Simulation summary

We ran PBE on PtNi3Al4 (P4/mmm) and found that its heat of formation is -0.7 eV per atom.
We ran PBE on tetragonal NaPb$_{2}$LaTi$_{4}$O$_{12}$ (P-42m, No. 111) and found that its heat of formation is -2.7 eV per atom.